Computed values

C₁₈H₁₂Cl₄ [P1̄, No. 2] | r2SCAN+D3(BJ) | volume per atom: 12 Å³/atom